Computed values

According to r2SCAN+rVV10 shifted to the HSE06 gap, C20H24N6NiO4 (P-1) has an onset of direct absorption at 1 per μm of 2.94 eV, a calculated onset above band gap of 0.03 eV, an onset of direct absorption at 10 per μm of 2.94 eV, a direct absorption at 589 nm of 0.00 per μm and an efficiency of an ideal solar cell 0.5 μm thick by direct absorption of 2.2 %.
According to r2SCAN+rVV10 shifted to the HSE06 gap, Tl2ZrI2Br4 (C2/m) has an onset of direct absorption at 1 per μm of 3.13 eV, a calculated onset above band gap of 0.08 eV, an onset of direct absorption at 10 per μm of 3.41 eV, a direct absorption at 589 nm of 0.00 per μm and an efficiency of an ideal solar cell 0.5 μm thick by direct absorption of 3.1 %.
At the r2SCAN+U shifted to the HSE06 gap level, Mg14MnVO16 (P4/mmm) shows an onset of direct absorption at 1 per μm of 4.23 eV, a calculated onset above band gap of 1.15 eV, an onset of direct absorption at 10 per μm of 5.15 eV, a direct absorption at 589 nm of 0.00 per μm and an efficiency of an ideal solar cell 0.5 μm thick by direct absorption of 0.1 %.
According to r2SCAN+rVV10 shifted to the HSE06 gap, C8H5F2N3S (P21/c) has an onset of direct absorption at 1 per μm of 3.63 eV, a calculated onset above band gap of 0.04 eV, an onset of direct absorption at 10 per μm of 3.70 eV, a direct absorption at 589 nm of 0.00 per μm and an efficiency of an ideal solar cell 0.5 μm thick by direct absorption of 0.8 %.
At the r2SCAN shifted to the HSE06 gap level, CaBeB2O5 (P21/c) shows an onset of direct absorption at 1 per μm of 7.73 eV, a calculated onset above band gap of 0.12 eV, an onset of direct absorption at 10 per μm of 8.47 eV, a direct absorption at 589 nm of 0.00 per μm and an efficiency of an ideal solar cell 0.5 μm thick by direct absorption of 0.0 %.
At the r2SCAN shifted to the HSE06 gap level, Bi4O5F2 (P-1) shows an onset of direct absorption at 1 per μm of 3.81 eV, a calculated onset above band gap of 0.31 eV, an onset of direct absorption at 10 per μm of 4.24 eV, a direct absorption at 589 nm of 0.00 per μm and an efficiency of an ideal solar cell 0.5 μm thick by direct absorption of 0.2 %.
At the r2SCAN+U+rVV10 shifted to the HSE06 gap level, Rb3TiBr6 (P21/c) shows an onset of direct absorption at 1 per μm of 2.79 eV, a calculated onset above band gap of 0.04 eV, an onset of direct absorption at 10 per μm of 4.15 eV, a direct absorption at 589 nm of 0.00 per μm and an efficiency of an ideal solar cell 0.5 μm thick by direct absorption of 1.5 %.
At the r2SCAN shifted to the HSE06 gap level, Mg2HfSnN4 (P2/m) shows an onset of direct absorption at 1 per μm of 2.94 eV, a calculated onset above band gap of 0.13 eV, an onset of direct absorption at 10 per μm of 3.64 eV, a direct absorption at 589 nm of 0.00 per μm and an efficiency of an ideal solar cell 0.5 μm thick by direct absorption of 5.0 %.
At the r2SCAN+rVV10 shifted to the HSE06 gap level, MgBr2·4H2O (P21/c) shows an onset of direct absorption at 1 per μm of 5.95 eV, a calculated onset above band gap of 0.06 eV, an onset of direct absorption at 10 per μm of 6.77 eV, a direct absorption at 589 nm of 0.00 per μm and an efficiency of an ideal solar cell 0.5 μm thick by direct absorption of 0.0 %.
According to r2SCAN shifted to the HSE06 gap, tetragonal CsTcO4 has an onset of direct absorption at 1 per μm of 5.11 eV, a calculated onset above band gap of 0.04 eV, an onset of direct absorption at 10 per μm of 5.16 eV, a direct absorption at 589 nm of 0.00 per μm and an efficiency of an ideal solar cell 0.5 μm thick by direct absorption of 0.0 %.
According to r2SCAN shifted to the HSE06 gap, Rb2TiTeO6 (R3) has an onset of direct absorption at 1 per μm of 4.23 eV, a calculated onset above band gap of 0.32 eV, an onset of direct absorption at 10 per μm of 5.03 eV, a direct absorption at 589 nm of 0.00 per μm and an efficiency of an ideal solar cell 0.5 μm thick by direct absorption of 0.0 %.
According to r2SCAN+U shifted to the HSE06 gap, Li4Y3VO8 (C2) has an onset of direct absorption at 1 per μm of 4.59 eV, a calculated onset above band gap of 1.32 eV, an onset of direct absorption at 10 per μm of 5.63 eV, a direct absorption at 589 nm of 0.00 per μm and an efficiency of an ideal solar cell 0.5 μm thick by direct absorption of 0.3 %.
According to r2SCAN shifted to the HSE06 gap, Li2ZrWN4 (Pmn21) has an onset of direct absorption at 1 per μm of 3.48 eV, a calculated onset above band gap of 0.32 eV, an onset of direct absorption at 10 per μm of 3.76 eV, a direct absorption at 589 nm of 0.00 per μm and an efficiency of an ideal solar cell 0.5 μm thick by direct absorption of 1.2 %.
According to r2SCAN+rVV10 shifted to the HSE06 gap, CsBa2Br5 (P21/c) has an onset of direct absorption at 1 per μm of 5.76 eV, a calculated onset above band gap of 0.13 eV, an onset of direct absorption at 10 per μm of 6.34 eV, a direct absorption at 589 nm of 0.00 per μm and an efficiency of an ideal solar cell 0.5 μm thick by direct absorption of 0.0 %.
According to r2SCAN shifted to the HSE06 gap, TlOsF6 (R-3m) has an onset of direct absorption at 1 per μm of 3.62 eV, a calculated onset above band gap of 0.11 eV, an onset of direct absorption at 10 per μm of 3.71 eV, a direct absorption at 589 nm of 0.00 per μm and an efficiency of an ideal solar cell 0.5 μm thick by direct absorption of 0.7 %.
At the r2SCAN+rVV10 shifted to the HSE06 gap level, C22H24O16Sm2 (P-1) (remark: 4f levels left out) shows an onset of direct absorption at 1 per μm of 4.65 eV, a calculated onset above band gap of 0.11 eV, an onset of direct absorption at 10 per μm of 4.68 eV, a direct absorption at 589 nm of 0.00 per μm and an efficiency of an ideal solar cell 0.5 μm thick by direct absorption of 0.0 %.